Calculated properties

CrCoP (space group Pnma, #62); HSE06; net magnetic moment 1.32 μB/atom
Ti3InAl4N8 (space group P3m1, #156); mBEEF; net magnetic moment 0.19 μB/atom
MgNi3 (space group P63/mmc), (0001) surface, 8.2 Å film; r2SCAN (remark: doubtful); net magnetic moment 0.41 μB/atom
Sc3RuCo2Sn3 (space group P-62m, #189), (10-10) surface plane, 19.2 Å film; BEEF-vdW; net magnetic moment 0.02 μB/atom
NiGaSn2O6 (space group R3, #146); LDA; net magnetic moment 0.14 μB/atom
CrMnFeNi5 (space group Immm, #71); WC (remark: doubtful); net magnetic moment 0.69 μB/atom
MoInO4 (space group Cmmm, #65), (010) surface plane, 13.6 Å film; HSE06; net magnetic moment 0.17 μB/atom
Co4AlB (space group I422, #97); r2SCAN; net magnetic moment 0.94 μB/atom
Rh5CoAl4 (space group P4/mmm, #123), (110) surface plane, 4.2 Å film; vdW-DF; net magnetic moment 0.27 μB/atom
CoAlGe (space group P4/nmm), (100) surface, 11.7 Å film; optB86b-vdW; net magnetic moment 0.03 μB/atom
Cu2V2O7 (space group Fdd2), (010) surface, 15.2 Å film; HISS (remark: not the ground state); net magnetic moment 0.18 μB/atom
hexagonal triuranium octoxide, (10-10) surface plane, 17.6 Å film; PBEsol; net magnetic moment 0.18 μB/atom
Hf2FeCu (space group P4/mmm), (110) surface, 6.6 Å film; PBEsol; net magnetic moment 0.00 μB/atom
Fe3Pt (space group P63/mmc, #194), (0001) surface plane, 10.6 Å film; r2SCAN; net magnetic moment 2.33 μB/atom
CsVAsPS7 (space group P1); PBEsol; net magnetic moment 0.18 μB/atom
Mn3Rh2Se8 (space group C2/m); r2SCAN+rVV10 (remark: not the ground state); net magnetic moment 0.85 μB/atom
V2HfMoO8 (space group Cmm2, #35); v2-sregTM; net magnetic moment 0.18 μB/atom
ScHfRhCo (space group F-43m, #216); OFR2; net magnetic moment 0.25 μB/atom
VSiSb (space group P4/nmm, #129), (100) surface plane, 7.0 Å film; r2SCAN+rVV10; net magnetic moment 0.33 μB/atom
LiRaFeF6 (space group P312, #149), (11-20) surface plane, 5.3 Å film; r2SCAN; net magnetic moment 0.56 μB/atom
HfZrVS6 (space group P312); r2SCAN+D3(BJ); net magnetic moment 0.11 μB/atom
SmPdZn (space group P-62m, #189); PBEsol; net magnetic moment 1.98 μB/atom
YTi2Ga2 (space group I4/mmm, #139); HISS; net magnetic moment 0.68 μB/atom
SrMoF6 (space group Fm-3m, #225); PBEsol; net magnetic moment 0.25 μB/atom
VCrFe2 (space group F-43m); r2SCAN+SOC (remark: doubtful); net magnetic moment 0.73 μB/atom
TiFeCoSn (space group F-43m); OFR2; net magnetic moment 0.27 μB/atom
ZrNb2CrC4 (space group R3m), (11-20) surface, 7.9 Å film; r2SCAN (remark: doubtful); net magnetic moment 0.04 μB/atom
Co2Pt3 (space group I4/mmm, #139); mBEEF; net magnetic moment 1.03 μB/atom
GdFeO3-type YVO3, (001) surface plane, 10.4 Å film; HSE12s; net magnetic moment 0.40 μB/atom
CaCoSb2, (101) slab, about 8 Å thick (on the ordered crystal's own axes), with Bi for the outermost Sb; PBEsol; net magnetic moment 0.03 μB/atom
FeCo3Ge (space group Cmcm, #63), (001) surface plane, 5.9 Å film; HSE06; net magnetic moment 1.71 μB/atom
IrNiO4 (space group P2/c), (001) surface, 10.0 Å film; r2SCAN; net magnetic moment 0.18 μB/atom